At the level of a mean-field microkinetic model on r²SCAN+rVV10//rev-vdW-DF2 (worse than guessing on published processes), thermal ALD of Ru on Ru(10-15) from Ru(cymene)(chd), then O2, then H2 (doses: 10 Pa for 2 s then 100 Pa for 10 s then 100 Pa for 10 s, with 5 s purges, chd: 1,3-cyclohexadiene, cymene: p-cymene) (remark: this model missed its lab check; every site acts as a step edge in the model; the precursor already loosens a ligand as it lands; the model has no sink for the precursor's carbon, so any that stays limits growth; self-limited growth) shows a net areal density of Ru atoms added per cycle at 300 °C of 0.52 atoms/nm² and a net areal density of Ru atoms added per cycle at 400 °C of 1.8 atoms/nm².